r2SCAN gives Na<sub>2</sub>PbTiO<sub>4</sub> (space group Cm) a cell volume per atom of 15.5 Å^3/atom.

HSE06 predicts that RbTiF5 (space group I4/mmm, No. 139) has a theoretical lowest direct bandgap of 6.14 eV.